Simulation summary

crystal  symmetry  case  method  remark  result  observed
ScPb$_{2}$SbO$_{6}$  P4/mmm  -2% uniaxial strain along [110]  optB88-vdW  -  hole conductivity effective mass (directional harmonic mean) 0.553 m_0  -
Cd$_{7}$S$_{3}$Se$_{2}$Te$_{2}$  Imm2  -0.5% biaxial strain in the (010) plane  PBE+D3(BJ)  -  hole conductivity effective mass (directional harmonic mean) 0.180 m_0  -
SiO$_{2}$ (silicon(IV) oxide)  P6$_{2}$22  +1.5% uniaxial strain along [1-100], other dimensions held  DFT-PBE  doubtful  hole conductivity effective mass (directional harmonic mean) 3.069 m_0  -
YAlO$_{3}$ (yttrium monoaluminate)  Cm  -  RPBE  doubtful  hole conductivity effective mass (directional harmonic mean) 1.030 m_0  -
calcite (calcium carbonate)  -  +0.75% shear strain between [1-100] and [0001]  LAK  doubtful  hole conductivity effective mass (directional harmonic mean) 2.672 m_0  -
CdSnO$_{2}$  Cmc2$_{1}$  -  DFT (LDA)  doubtful: the gap is so narrow that the bands may be inverted  hole conductivity effective mass (directional harmonic mean) 0.630 m_0  -
LaScB$_{2}$O$_{6}$  R-3  +0.75% uniaxial strain along [11-20]  DFT-PBEsol  doubtful  hole conductivity effective mass (directional harmonic mean) 1.799 m_0  -
Ta$_{2}$NbPO$_{10}$  Pm  -  DFT-r2SCAN  -  hole conductivity effective mass (directional harmonic mean) 1.852 m_0  -
NaBr (sodium bromide)  Fm-3m  on the lattice of NaCl  DFT-PBE  -  hole conductivity effective mass (directional harmonic mean) 0.876 m_0  -
Al$_{3}$As$_{2}$P  Cmc2$_{1}$  -  DFT-PBEsol  -  hole conductivity effective mass (directional harmonic mean) 0.337 m_0; G$_{VRH}$ 39.92 GPa; Hill-averaged Young's modulus 102.1 GPa; Poisson's ratio ν$_{H}$ in the Hill approximation 0.279; theoretical Vickers hardness (H$_{v}$, empirical model) 6.028 GPa  -
Ba$_{2}$LaNbO$_{6}$  C2/m  -1.2% biaxial strain in the (001) plane  DFT-r2SCAN  doubtful  hole conductivity effective mass (directional harmonic mean) 2.945 m_0  -
ferroelectric LiTaO3  R3c  -  DFT-r2SCAN  doubtful  hole conductivity effective mass (directional harmonic mean) 1.862 m_0  -
ZrSiC2  Cm  at 3 GPa  DFT-PBE  doubtful: the gap is so narrow that the bands may be inverted  hole conductivity effective mass (directional harmonic mean) 1.678 m_0  -
Hf$_{2}$ZrTiSe$_{8}$  I-4  -  DFT-r2SCAN  -  hole conductivity effective mass (directional harmonic mean) 0.398 m_0  -
TiO$_{2}$ (titanium(IV) oxide)  P3$_{2}$21  -0.8% uniaxial strain along [1-100]  DFT-PBEsol  doubtful  hole conductivity effective mass (directional harmonic mean) 1.676 m_0  unstrained TiO2 (anatase, I41/amd): hole mass 0.8 m_e
Ba2Hf7S16  R-3  -  DFT-PBEsol  -  hole conductivity effective mass (directional harmonic mean) 1.225 m_0  -